Calculated properties

A neutral missing Tl atom (12-fold site) in Tl5Te2Br (I4/mcm, No. 140) (32 atoms per supercell) was studied in r2SCAN, where its calculated maximum gap around the Fermi energy equals 0.700 eV and its calculated E_LUMO − E_HOMO equals 0.000 eV.
Ti8Mn2Co3Rh3 (I4/mmm, No. 139) was studied in PBEsol, where its crystallographic density Dx equals 7.609 g/cm3, its average nearest-neighbour interatomic distance equals 2.566 angstrom, its unit-cell parameter a equals 4.229 angstrom, its unit-cell parameter c equals 23.88 angstrom, its Rh–neighbour distance averaged over the 14 closest atoms equals 2.770 angstrom and its Co–neighbour distance averaged over the 14 closest atoms equals 2.770 angstrom.
Within optB88-vdW, substitutional Ga on the Cu site in Ti2Pt2NiCuAl2 (P-4m2, No. 115) (on 1 of 4 sublattice sites) is found to have a mean density of states in a window of roughly ±0.4 eV centred on EF of 0.592 states/eV per atom.
The (001) surface of Rb2ZrCl2I4 (C2/m) (12.8 Å film) was studied in PBEsol, where its ionisation energy equals 5.6 eV.
Within r2SCAN+SOC, a (1 0 0) slab of PdPtGe (P4/nmm, No. 129) (d_slab = 9.6 Å) is found to have a surface energy σ of 1.4 J m-2.
Within r2SCAN, the (0001) surface of Pt7Pd2 (P-31m) (20.3 Å film) is found to have a work function of 5.7 eV.
Cs2K2Na4Te3Se (Pm) was studied in LDA, where its calculated E_gap equals 1.6 eV.
Within AM05, substitutional Co on the Ni site in α-K3NiO2 (on 1 of 4 sublattice sites) (remark: doubtful) is found to have a calculated maximum gap around the Fermi energy of 0.473 eV.
Ir4Pb3Ge (Pmm2, No. 25) was studied in PET-OMAD-S (machine-learned potential), where its average volume per atom equals 20 Å³/atom.
Sc2CoSi2 (C2/m, No. 12) was studied in HSE06, where its mean density of states in a window of roughly ±0.4 eV centred on EF equals 0.470 states/eV per atom.
Substitutional Be on the In site in Ti2InN MAX phase (on 1 of 8 sublattice sites) was studied in HSE06, where its substitution energy E_sub equals 0.8 eV.
Within r2SCAN, a neutral Mg self-interstitial in MgCd7S4Se4 (P1, No. 1) (32 atoms per supercell) is found to have a greatest distance moved by any host atom of 2.771 angstrom.
Within r2SCAN, a (1 1 0) slab of Au3Ag2In2 (C2/m, No. 12) (d_slab = 7.6 Å) (remark: doubtful: it includes the strain energy of another functional's geometry) is found to have a surface energy σ of 0.8 J m-2.
A (1 0 0) slab of Cs2AuMnBr6 (I4/mmm, No. 139) (d_slab = 7.7 Å) was studied in HSE06, where its net magnetic moment μ equals 0.4 Bohr magnetons per atom.
Within r2SCAN, substitutional Ti on the Cr site (site 2 of 5) in Nb3Cr5N4 (P4mm, No. 99) (on 1 of 20 sublattice sites) (remark: doubtful) is found to have a substitution energy E_sub of -0.5 eV.
A (1 0 0) slab of In2SeS (P2/m, No. 10) (d_slab = 13.9 Å) was studied in HSE06 (remark: doubtful), where its work function equals 5.6 eV.
When undoped MgSiP2 (chalcopyrite, I-42d) is measured, the band gap is 2.03 eV. Within rVV10, substitutional Ga on the Si site in chalcopyrite MgSiP2 (on 1 of 16 sublattice sites) is found to have a calculated maximum gap around the Fermi energy of 1.326 eV and a calculated E_LUMO − E_HOMO of 0.000 eV.
Within r2SCAN, W3B (Cmcm, No. 63) is found to have a calculated E_gap of 0.0 eV.
Within r2SCAN+SOC, substitutional P on the S site (site 6 of 7) in W3MoS7Se (Pm, No. 6) (on 1 of 28 sublattice sites) (remark: doubtful: it includes the strain energy of another functional's geometry) is found to have a substitution energy E_sub of 1.9 eV.
Within HSE06, the (100) surface of RuPS (P21/c) (16.0 Å film) is found to have a calculated smallest direct gap of 1.147 eV.
Sn substituting for Al in ZrAl2Si (I4/mmm) (1 in 18) was studied in PBEsol, where its mean density of states in a window of roughly ±0.4 eV centred on EF equals 0.378 states/eV per atom.
Within SG4, Cu2HgGeTe2S2 (Pmn21, No. 31) (remark: doubtful: it includes the strain energy of another functional's geometry) is found to have an energy relative to the composition-weighted average of Cu2HgGeS4 and Cu2HgGeTe4 in their Pmn21 forms of 33.71 meV/atom.
Within r2SCAN, a neutral missing O atom (next to 1 Nb and 2 Ni) in NiNbO4 (I41md, No. 109) (36-atom cell, μi = μi(pure element)) is found to have an E_f of 1.4 eV.
Within DD-r2SCANH, substitutional Au on the Ca site in davemaoite (CaSiO3) (Pm-3m, No. 221) (on 1 of 8 sublattice sites) is found to have a cell spin magnetic moment of 1 μB and a largest single-site spin moment (m_max) of 0.636 μB.
The neutral O interstitial in InAlSe2 (R3m, No. 160) (28-atom cell, μi = μi(pure element)) was studied in WC (remark: doubtful: it includes the strain energy of another functional's geometry), where its E_f equals -2.2 eV.
A two-dimensional crystal of ZrMoTe4 (Cm, No. 8) (1-layer) was studied in r2SCAN+rVV10, where its average nearest-neighbour interatomic distance equals 2.782 angstrom, its vertical height h between the lowest and highest atoms equals 3.834 angstrom, its unit-cell parameter a equals 3.705 angstrom and its b-axis lattice constant equals 6.431 angstrom.
A neutral missing Cl atom (site 2 of 2) in Na2LiScCl6 (R3, No. 146) (40 atoms per supercell) was studied in HSE06+SOC, where its calculated maximum gap around the Fermi energy equals 4.439 eV, its cell spin magnetic moment equals 1 μB, its largest single-site spin moment (m_max) equals 0.510 μB and its largest single-atom μ_orb (magnitude) equals 0.008 μB.
A neutral missing Cu atom in AuCu2GeTe4 (I-42m, No. 121) (32 atoms per supercell) was studied in r2SCAN, where its mean density of states in a window of roughly ±0.4 eV centred on EF equals 0.497 states/eV per atom.
Within EAM (force field), FeCo2Ni2 (R-3m, No. 166) is found to have an average volume per atom of 11 Å³/atom.
Substitutional Ga on the Sn site in La3Ir2PtSn3 (P31m, No. 157) (on 1 of 9 sublattice sites) was studied in r2SCAN, where its unit-cell parameter a equals 7.523 angstrom, its unit-cell parameter c equals 4.231 angstrom, its average distance from the dopant site to its 4 nearest neighbors equals 2.811 angstrom and its lattice volume change on a per-atom basis equals -0.995 %.
Substitutional W on the Mn site in Mn2AlB2 MAB phase (Cmmm, No. 65) (on 1 of 10 sublattice sites) was studied in LDA (remark: doubtful: it includes the strain energy of another functional's geometry), where its substitution energy E_sub equals 1.0 eV.
In3As2Sb (Cmc21) was studied in r2SCAN, where its unit-cell parameter a equals 4.418 angstrom, its b-axis lattice constant equals 22.92 angstrom, its unit-cell parameter c equals 7.263 angstrom, its crystallographic density Dx equals 5.565 g/cm3, its average nearest-neighbour interatomic distance equals 2.676 angstrom and its shortest interatomic distance equals 2.643 angstrom.